Relaxed structures from a DFT study of Al on La's site next to N on O's site in La2O3 (P-3m1); at a 4-fold site of O

They can include metastable forms, forms that only their symmetry keeps from distorting, and reference structures, such as a clean host or a free molecule. Many lattices were held, and may come from another functional. Learned potentials proposed many of the starting structures, and made any amorphous part.

A supercell with the defect (1 Al, 27 La, 1 N and 41 O atoms, charge +4, net moment 1 μB), relaxed in r2SCAN:
70
Lattice="9.8381 -3.408 0 1.9676 -10.224 -6.127 -1.9676 10.224 -6.127" pbc="T T T"
La 7.864 -4.603 -10.701
La 1.906 -1.156 -10.708
La 6.02 -1.168 -10.722
La 0.051 2.239 -10.74
O 3.935 -2.212 -10.156
O 7.92 -2.361 -10.056
O 2.091 1.092 -10.12
O 5.912 1.1 -10.087
O 9.873 -5.685 -10.03
O 6.278 -7.955 -8.487
O 9.359 -8.097 -8.437
O 3.86 -4.531 -8.292
O 5.927 -1.182 -8.292
O 1.962 -1.119 -8.255
O 7.889 2.252 -8.269
O 7.845 -4.607 -8.244
O 0.012 2.247 -8.24
O 3.94 2.317 -8.24
La 5.81 -5.655 -7.676
La 3.925 -2.282 -7.707
La 7.887 -2.34 -7.654
La 5.907 1.111 -7.657
La 1.978 1.155 -7.654
La 0.003 4.513 -7.661
Al 7.809 -8.191 -7.634
La 1.811 -5.687 -7.646
La 9.861 -5.661 -7.593
La 3.969 4.599 -7.643
N 7.387 -10.01 -7.149
O 6.253 -10.261 -6.422
O 7.837 -7.045 -6.283
O 4.085 -6.877 -6.217
O 1.819 -3.498 -6.228
O 3.945 6.88 -6.24
O 9.785 -3.432 -6.072
O 5.885 -3.286 -6.061
O -0.03 6.801 -6.12
O 10.163 -10.385 -6.017
O 4.075 0.06 -5.962
O 1.965 3.387 -6.015
O 7.65 0.073 -5.931
O 5.894 3.257 -5.926
La 5.861 -1.25 -4.767
La 3.815 2.371 -4.759
La 7.891 2.314 -4.724
La 9.878 -8.024 -4.604
La 5.964 -7.897 -4.566
La 3.948 -4.58 -4.636
La 1.978 -1.115 -4.582
La -0.049 2.293 -4.588
La 1.904 5.694 -4.605
La 7.916 -4.457 -4.547
O 9.85 -5.697 -3.977
O 5.959 -5.645 -3.975
O 3.869 4.604 -3.969
O 2.023 -5.692 -3.929
O 3.951 -2.32 -3.897
O 1.963 1.161 -3.936
O -0.085 4.585 -3.932
O 7.76 -2.222 -3.815
O 3.938 -4.62 -2.169
O 0.047 2.276 -2.205
O 7.921 -4.54 -2.121
O 2.004 -1.114 -2.136
O 5.735 -0.75 -1.892
La 1.989 1.198 -1.569
La 9.88 -5.669 -1.546
La 3.854 -2.433 -1.495
La 7.949 -2.26 -1.395
O 0.052 0.046 -0.05

A supercell with the defect (1 Al, 27 La, 1 N and 41 O atoms, charge +4, net moment 1 μB), relaxed in HSE06:
70
Lattice="9.8381 -3.408 0 1.9676 -10.224 -6.127 -1.9676 10.224 -6.127" pbc="T T T"
La 7.844 -4.614 -10.684
La 1.903 -1.151 -10.685
La 6.02 -1.171 -10.705
La 0.048 2.24 -10.734
O 7.92 -2.367 -10.06
O 3.933 -2.209 -10.145
O 2.094 1.093 -10.104
O 5.92 1.097 -10.082
O 9.868 -5.668 -10.037
O 9.347 -8.083 -8.456
O 6.268 -7.938 -8.5
O 7.827 -4.61 -8.259
O 3.851 -4.529 -8.286
O 5.927 -1.186 -8.286
O 7.894 2.253 -8.257
O 1.964 -1.117 -8.245
O 0.005 2.249 -8.236
O 3.941 2.318 -8.23
La 1.783 -5.671 -7.657
La 5.8 -5.665 -7.686
La 7.888 -2.358 -7.666
La 3.926 -2.286 -7.72
La 5.909 1.11 -7.651
La 1.975 1.162 -7.666
La 0.012 4.516 -7.674
Al 7.799 -8.188 -7.647
La 9.852 -5.656 -7.597
La 3.978 4.603 -7.646
N 7.382 -10.015 -7.187
O 6.293 -10.277 -6.436
O 7.83 -7.052 -6.291
O 1.756 -3.528 -6.255
O 4.133 -6.897 -6.202
O 3.946 6.882 -6.247
O 9.748 -3.452 -6.084
O 5.885 -3.284 -6.056
O -0.019 6.811 -6.125
O 10.186 -10.399 -6.021
O 1.952 3.385 -6.009
O 4.084 0.067 -5.941
O 7.612 0.095 -5.902
O 5.878 3.243 -5.899
La 5.861 -1.267 -4.781
La 3.796 2.373 -4.759
La 7.885 2.324 -4.728
La 9.884 -8.02 -4.59
La 5.968 -7.893 -4.552
La 3.966 -4.592 -4.619
La 1.984 -1.108 -4.567
La -0.058 2.305 -4.574
La 1.892 5.695 -4.594
La 7.929 -4.449 -4.525
O 9.86 -5.695 -3.963
O 5.971 -5.644 -3.96
O 3.853 4.61 -3.973
O 2.03 -5.689 -3.927
O 3.939 -2.336 -3.908
O 1.942 1.156 -3.939
O -0.093 4.594 -3.935
O 7.766 -2.227 -3.807
O 3.947 -4.624 -2.17
O 0.047 2.292 -2.213
O 7.937 -4.546 -2.104
O 2.016 -1.113 -2.145
O 5.744 -0.761 -1.895
La 9.903 -5.665 -1.555
La 1.968 1.201 -1.572
La 3.863 -2.435 -1.505
La 7.965 -2.261 -1.391
O 0.092 0.087 -0.077

A supercell with the defect (1 Al, 27 La, 1 N and 41 O atoms, charge +4, net moment 1 μB), relaxed in PBEsol:
70
Lattice="9.8381 -3.408 0 1.9676 -10.224 -6.127 -1.9676 10.224 -6.127" pbc="T T T"
La 7.834 -4.618 -10.69
La 6.022 -1.163 -10.715
La 1.911 -1.148 -10.689
La 0.049 2.247 -10.736
O 7.921 -2.365 -10.067
O 3.937 -2.213 -10.143
O 2.087 1.097 -10.094
O 5.919 1.1 -10.077
O 9.867 -5.661 -10.048
O 9.359 -8.072 -8.455
O 6.25 -7.946 -8.492
O 7.822 -4.613 -8.275
O 3.847 -4.532 -8.293
O 5.929 -1.186 -8.297
O 1.966 -1.119 -8.264
O 7.89 2.258 -8.26
O 0.004 2.251 -8.241
O 3.939 2.318 -8.233
La 1.778 -5.661 -7.659
La 5.797 -5.67 -7.683
La 7.889 -2.36 -7.674
La 3.927 -2.287 -7.725
La 5.907 1.108 -7.652
La 1.973 1.157 -7.667
La 0.008 4.519 -7.673
Al 7.799 -8.19 -7.635
La 9.852 -5.652 -7.602
La 3.98 4.607 -7.644
N 7.394 -10.023 -7.146
O 6.267 -10.275 -6.417
O 7.826 -7.033 -6.275
O 1.751 -3.521 -6.26
O 4.133 -6.891 -6.188
O 3.946 6.859 -6.249
O 9.747 -3.466 -6.103
O 5.885 -3.285 -6.059
O -0.016 6.816 -6.132
O 10.192 -10.385 -6.015
O 4.077 0.054 -5.951
O 1.948 3.387 -5.999
O 7.611 0.096 -5.907
O 5.871 3.248 -5.891
La 5.865 -1.27 -4.79
La 3.793 2.371 -4.76
La 7.88 2.332 -4.734
La 9.882 -8.015 -4.591
La 5.964 -7.889 -4.551
La 3.969 -4.592 -4.617
La 1.99 -1.109 -4.572
La -0.059 2.312 -4.58
La 1.891 5.691 -4.598
La 7.932 -4.454 -4.532
O 9.866 -5.692 -3.956
O 5.971 -5.64 -3.951
O 3.848 4.6 -3.965
O 2.027 -5.683 -3.921
O 3.948 -2.334 -3.903
O 1.936 1.155 -3.944
O -0.099 4.598 -3.939
O 7.772 -2.229 -3.814
O 3.946 -4.626 -2.175
O 2.021 -1.113 -2.157
O 0.042 2.302 -2.22
O 7.94 -4.542 -2.112
O 5.756 -0.778 -1.865
La 9.908 -5.659 -1.556
La 1.963 1.201 -1.572
La 3.862 -2.437 -1.503
La 7.973 -2.264 -1.395
O 0.102 0.106 -0.105

A supercell with the defect (1 Al, 27 La, 1 N and 41 O atoms, charge +4, net moment 1 μB), relaxed in RPBE:
70
Lattice="9.8381 -3.408 0 1.9676 -10.224 -6.127 -1.9676 10.224 -6.127" pbc="T T T"
La 7.869 -4.607 -10.7
La 1.907 -1.153 -10.704
La 6.016 -1.169 -10.718
La 0.048 2.239 -10.743
O 3.934 -2.213 -10.151
O 7.918 -2.364 -10.06
O 2.09 1.094 -10.118
O 5.911 1.1 -10.088
O 9.877 -5.683 -10.029
O 6.273 -7.951 -8.497
O 9.372 -8.104 -8.446
O 3.857 -4.533 -8.287
O 5.925 -1.182 -8.286
O 7.888 2.253 -8.265
O 7.845 -4.61 -8.245
O 1.967 -1.113 -8.242
O 0.005 2.249 -8.236
O 3.939 2.32 -8.235
La 5.81 -5.657 -7.678
La 3.926 -2.287 -7.704
La 7.884 -2.346 -7.653
La 5.906 1.111 -7.653
La 1.975 1.162 -7.653
La 0.004 4.514 -7.662
Al 7.813 -8.193 -7.631
La 1.802 -5.683 -7.648
La 9.865 -5.661 -7.589
La 3.968 4.602 -7.641
N 7.397 -10.02 -7.149
O 6.248 -10.269 -6.424
O 7.844 -7.035 -6.271
O 3.939 6.897 -6.258
O 4.104 -6.886 -6.216
O 1.806 -3.505 -6.237
O 9.776 -3.43 -6.071
O 5.887 -3.29 -6.063
O -0.023 6.805 -6.127
O 10.167 -10.382 -6.022
O 1.961 3.387 -6.019
O 4.088 0.072 -5.946
O 7.638 0.079 -5.917
O 5.895 3.248 -5.912
La 5.86 -1.242 -4.765
La 3.819 2.369 -4.76
La 7.883 2.31 -4.724
La 9.877 -8.022 -4.603
La 5.962 -7.894 -4.565
La 3.952 -4.581 -4.64
La 1.979 -1.112 -4.582
La -0.051 2.293 -4.589
La 1.899 5.693 -4.605
La 7.918 -4.455 -4.546
O 9.853 -5.697 -3.977
O 5.962 -5.643 -3.974
O 3.869 4.614 -3.978
O 2.025 -5.691 -3.934
O 3.943 -2.325 -3.909
O 1.96 1.161 -3.94
O -0.085 4.584 -3.938
O 7.76 -2.222 -3.811
O 3.94 -4.625 -2.172
O 0.047 2.278 -2.204
O 7.925 -4.544 -2.111
O 2.005 -1.111 -2.14
O 5.73 -0.744 -1.931
La 1.987 1.201 -1.57
La 9.888 -5.668 -1.545
La 3.855 -2.436 -1.5
La 7.948 -2.262 -1.394
O 0.06 0.049 -0.049
